Simulation summary

Within r2SCAN meta-GGA, IrSi3As2 (space group P1) is found to have a n for E ∥ (θ = 73° from z, φ = −162° from x) of 3.961, a n for E ∥ (θ = 65° from z, φ = 100° from x) of 4.185 and a n for E ∥ (θ = 30° from z, φ = −41° from x) of 4.250. Within r2SCAN meta-GGA, AlOF (space group Pnma, #62) is found to have a phonon contribution to the Helmholtz free energy (T = 50 K) of 83 meV atom⁻¹, a phonon contribution to the Helmholtz free energy (T = 100 K) of 82 meV atom⁻¹, a phonon contribution to the Helmholtz free energy (T = 200 K) of 77 meV atom⁻¹, a phonon contribution to the Helmholtz free energy (T = 298 K) of 66 meV atom⁻¹, a phonon contribution to the Helmholtz free energy (T = 600 K) of -2 meV atom⁻¹ and a phonon contribution to the Helmholtz free energy (T = 1000 K) of -146 meV atom⁻¹.